Calculated properties

With r2SCAN+rVV10, we obtain for a substrate-free HfO2 film 4 cation layers thick, cut parallel to the (001) plane of the antipolar Pbca crystal (bare slab, Miller indices for a 10.0 × 5.2 × 5.0 Å cell) (remark: not checked against measurements) a mean metal–ligand bond distance ⟨d⟩ in metal layer 1 numbered from the surface and averaged over the two faces of 2.060 angstrom and a mean metal–ligand bond distance ⟨d⟩ in metal layer 2 numbered from the surface and averaged over the two faces of 2.130 angstrom.
Calculations on wurtzite AlN with 16.7% In on the cation sublattice ((0001) film, -1% epitaxial strain, one Al40In8N48 SQS supercell) with r2SCAN+rVV10 (remark: not checked against measurements) yield an ε_⊥(0) relative to c at fixed strain of 8.23 and a κ_33 (static, fixed strain) of 9.59.